DFT results

When CaPt2SiGe (I4mm) is calculated with r2SCAN meta-GGA, the calculated density is 9.709 g/cm^3, the nearest-neighbor distance averaged over all atoms is 2.595 Å, the a is 4.275 Å, the c-axis lattice parameter is 9.937 Å and the mean distance between the platinum site and the 4 closest atoms is 2.475 Å. When MgCd2S2Se (P1) is calculated with HSE06 hybrid DFT, the calculated density is 5.338 g/cm^3, the nearest-neighbor distance averaged over all atoms is 2.688 Å, the a is 3.857 Å, the lattice parameter b is 6.692 Å, the c-axis lattice parameter is 10.21 Å and the mean distance between the magnesium site and the 2 closest atoms is 2.640 Å. We ran rev-vdW-DF2 on tetragonal CaTiPt2Sn (I-4m2) (remark: without LO-TO splitting) and found that its top zone-centre optical mode is 234 1/cm. When IrAlO4 (I41md) is calculated with SevenNet-l3i5 (machine-learned potential), the bulk elastic modulus is 241 GPa. We ran DFT-LDA on orthorhombic Ca2MgPd2 (Immm) and found that its calculated band-gap energy is 0.00 eV. When monoclinic Ni2MnCu (C2/c) is calculated with r2SCAN+rVV10 (remark: not the ground state), the D(E) averaged from about 0.4 eV below to about 0.4 eV above E_F is 0.693 states/eV per atom, the spin polarisation of the electronic states near the Fermi level is -49.79 % and the largest local spin magnetic moment μ_spin is 3.728 μ_B. We ran AM05 on hexagonal ZrVP (P-62m) and found that its magnetization M is 0.29 μB per atom. When orthorhombic Ca2Zn2Al (Immm) is calculated with PET-MAD-S 1.6 (machine-learned potential), the bulk elastic modulus is 42 GPa. When tetragonal Cs2SeCl4Br2 (I4/mmm) is calculated with r2SCAN meta-GGA, the volume is 32.8 Å3/atom. We ran MACE-MPA-0 (machine-learned potential) on orthorhombic BeCd4STe4 (Imm2) and found that its formation energy per atom is -0.43 eV atom⁻¹. We ran TPSS on cubic Be5Pd (F-43m) and found that its volume is 8.9 Å3/atom. When hexagonal MnCuGa (P6_3/mmc) (+1.6% biaxial strain parallel to (11-20)) is calculated with SevenNet-l3i5 (machine-learned potential), the volume is 14.0 Å3/atom. When tetragonal ScZr2HgN (P4/mmm) is calculated with DFT (PBEsol), the bulk elastic modulus is 148 GPa. We ran vdW-DF2 on LaRu2SiGeN (I4mm) (remark: doubtful: it includes the strain energy of another functional's geometry) and found that its enthalpy of mixing ΔH_mix from the I4/mmm end members LaRu2Si2N and LaRu2Ge2N is 1.247 meV/atom. When hexagonal Sc2SeS (P6_3/mmc) is calculated with DFT (PBEsol), the electrical resistivity at 300 K is 34.1 uOhm cm. We ran DD-RSH-CAM on trigonal Mg2HgZn5Se8 (P3m1) (+3% [11-20] uniaxial strain, lateral dimensions fixed) and found that its calculated E_g^dir is 1.918 eV. When wurtzite-stannite Cu2CdSiS4 (pressure: 5 GPa) is calculated with DD-r2SCANH, the calculated band-gap energy is 2.75 eV. When Cu2CdSiS4 (orthorhombic, Pmn21) at ambient pressure is measured, the band gap is 2.45 eV. We ran SevenNet-0 (machine-learned potential) on rhombohedral Hf3ZrNi2Ga6 (R3m) and found that its bulk elastic modulus is 144 GPa. We ran HSE06 hybrid DFT on monoclinic K2GeBr4 (C2/m) (+1% biaxial strain parallel to (001)) and found that its calculated E_g^dir is 3.347 eV. When monoclinic NaHClBr (Cm) (+0.75% biaxial strain parallel to (100)) is calculated with PET-OMAD-S (machine-learned potential), the volume is 25.7 Å3/atom. We ran DFT (PBEsol) on CrCo2Zn (Fm-3m) (remark: without LO-TO splitting) and found that its top zone-centre optical mode is 263 1/cm. When monoclinic SrWO4 (strontium tungstate) (P2/c) is calculated with DFT-LDA, the volume is 13.2 Å3/atom. We ran rMS-RPBEl on trigonal TiNbNi2Zn2 (P-3m1) and found that its D(E) averaged from about 0.2 eV below to about 0.2 eV above E_F is 0.431 states/eV per atom. When cubic IrCu7 (Fm-3m) is calculated with r2SCAN meta-GGA, the formation energy per atom is 0.03 eV atom⁻¹. When tetragonal Zr4GeSi (I422) (-1.5% biaxial strain parallel to (100)) is calculated with HISS, the lowest q = 0 optical phonon frequency ν_opt (minus sign if imaginary) is 144.2 1/cm. When rhombohedral CoCrO3 (R-3) is calculated with DFT (PBEsol) (remark: doubtful: a reported test of magnetic order or of stability may not show what is said of it), the magnetization M is 0.60 μB per atom. We ran DFT (PBEsol) on monoclinic Sn2Si2Ge (Cm) and found that its formation energy per atom is 0.09 eV atom⁻¹. We ran r2SCAN meta-GGA on orthorhombic Ag3InCu2Sn2 (Amm2) and found that its volume is 18.6 Å3/atom. We ran HSE06 hybrid DFT on monoclinic AuCuZn4 (C2/m) and found that its formation energy per atom is -0.13 eV atom⁻¹. When orthorhombic Ti4Pt4Sn3Si (Amm2) is calculated with PET-OMAD-S (machine-learned potential), the formation energy per atom is -0.88 eV atom⁻¹. We ran HSE06 hybrid DFT on monoclinic CaBiSe3 (C2/m) (remark: without LO-TO splitting) and found that its top zone-centre optical mode is 233 1/cm. When cubic MoTi2Al (Fm-3m) is calculated with PET-OMat-S (machine-learned potential), the formation energy per atom is -0.32 eV atom⁻¹.